Computed values

PBEsol predicts that SrZrPd2Bi2 in R3m (+1% uniaxial strain along [1-100], other dimensions held) (remark: doubtful: the gap is so narrow that the bands may be crossed or inverted) has a calculated direct band gap of 0.130 eV.

GFN1-xTB (tight binding) predicts that graphite (C) in P6_3/mmc (+2.25% shear strain between [1-100] and [11-20]) has a lowest Γ-point phonon frequency excluding acoustic modes (imaginary reported as negative) of 20.98 cm-1.

LDA gives monoclinic Hf3ZrO8 in C2/m an electron band mass of 0.75 m_0.

PBEsol gives monoclinic PbCd5S3Se3 in Cm (+1.5% shear strain between [100] and [010]) a strain-induced change in total energy of 0.104 meV/atom and a shear stress τ of 0.077 GPa.